Computed values

compound	symmetry	case	method	result
TaRhCoZn	F-43m	+3.6% biaxial (110) strain at constant perpendicular cell length	PBEsol+DMFT	largest screened d-shell local moment in the paramagnetic phase 0.542 μ_B; max. instantaneous d moment 1.500 μ_B; mass enhancement factor 1.648
CoSn2	I4/mcm	-	PBEsol+DMFT	largest screened d-shell local moment in the paramagnetic phase 0.172 μ_B; max. instantaneous d moment 1.393 μ_B; mass enhancement factor 1.362
AlVCl4I2	C2/m	keeping the VCrCl4I2 lattice	PBEsol+DMFT	largest screened d-shell local moment in the paramagnetic phase 2.064 μ_B; max. instantaneous d moment 2.311 μ_B
Mn2TiS4	Cm	+1.6% biaxial (001) strain at constant perpendicular cell length	PBEsol+DMFT	largest screened d-shell local moment in the paramagnetic phase 4.391 μ_B; max. instantaneous d moment 4.449 μ_B
Mo3VS8	P-6m2	under an applied pressure of 1.5 GPa	PBEsol+DMFT	largest screened d-shell local moment in the paramagnetic phase 0.456 μ_B; max. instantaneous d moment 1.812 μ_B; mass enhancement factor 1.411
KNi2Se2	I4/mmm	keeping the KNi2S2 lattice	PBEsol+DMFT	largest screened d-shell local moment in the paramagnetic phase 0.195 μ_B; max. instantaneous d moment 1.040 μ_B; mass enhancement factor 1.601
LaNiSn2	Cmcm	-	PBEsol+DMFT	largest screened d-shell local moment in the paramagnetic phase 0.057 μ_B; max. instantaneous d moment 0.953 μ_B; mass enhancement factor 1.125
FeCo4Pt	P6/mmm	[0001], [11-20] shear strain component = +3%	PBEsol+DMFT	largest screened d-shell local moment in the paramagnetic phase 2.375 μ_B; max. instantaneous d moment 2.683 μ_B